Simulation summary

When YCu2As2 (P-3m1, trigonal) is calculated with LAK, the formation energy is -0.66 eV/atom.
We ran optB88-vdW on Ag2AuTlTiTe4 (P-42m) and found that its formation energy is -0.29 eV/atom.
When AuVO3 (Cm, monoclinic) is calculated with GGA-PBEsol, the formation energy is -1.53 eV/atom.
When TaW3 (P4/nmm) is calculated with HSE, the formation energy is -0.10 eV/atom.
We ran RPA@r2SCAN on CdN2 (P6/mmm) (remark: doubtful: it includes the strain energy of another functional's geometry) and found that its formation energy is 0.21 eV/atom.
We ran GGA-PBEsol on CuZn2AlTe4 (I-42m, tetragonal) and found that its formation energy is -0.35 eV/atom.
When MgPt2Al (P4/mmm, tetragonal) is calculated with r²SCAN, the formation energy is -1.03 eV/atom.
When SnPb3S2Se2 (Cm, monoclinic) is calculated with r²SCAN, the formation energy is -0.61 eV/atom.
When ZrZn5Ga (P4/mmm, tetragonal) is calculated with GGA-PBEsol, the formation energy is -0.03 eV/atom.
When CsCaI3 (Cmcm, orthorhombic) is calculated with HSE, the formation energy is -1.85 eV/atom.
When BeCd2S3 (Cmc21) is calculated with SG4 (remark: doubtful: it includes the strain energy of another functional's geometry), the formation energy is -0.69 eV/atom.
When Mg6Ir2Au (P-3m1, trigonal) is calculated with HSE, the formation energy is -0.36 eV/atom.
When Sn2Ge5Pb (R3m, rhombohedral) is calculated with GGA-PBEsol, the formation energy is 0.15 eV/atom.
We ran r²SCAN on Sc3Cu2Al (P4/mmm, tetragonal) and found that its formation energy is -0.37 eV/atom.
We ran r²SCAN on RbScGeBr5Cl (P1) and found that its formation energy is -1.69 eV/atom.
When CdHg2Zn3Se6 (P3m1) is calculated with GGA-PBEsol, the formation energy is -0.47 eV/atom.